Calculations on Pd₂CuIn in P4/mmm, No. 123 with DFT (LDA) yield a density of states within about 0.2 eV of the Fermi level of 0.217 states/eV per atom and a mean Fermi velocity of 6.666 10⁵ m/s.